Calculated properties

Fddd BaAu2P4 (011) covered by P63/mmc Mg (10-11) | r²SCAN+rVV10 (remark: this method failed a lab check: work of separation) | W_sep: 1.64 J m⁻²